First-principles data

At the harmonic transition-state theory on r2SCAN+rVV10//rev-vdW-DF2 level, CH3NC(CH3)(O)NCH3_ads → Me-amd_ads + O_ads on the (10-11) face of Ru (Me-amd: N,N'-dimethylacetamidinate) (remark: the same calculation in rev-vdW-DF2 missed its lab check on barriers) shows a log10 of the forward rate constant in s⁻¹ (200 °C) of 8.7, a log10 of the forward rate constant in s⁻¹ (300 °C) of 9.5, a log10 of the forward rate constant in s⁻¹ (400 °C) of 10.1 and a log10 of the backward rate constant in s⁻¹ (300 °C, per site at unit coverages) of -2.3.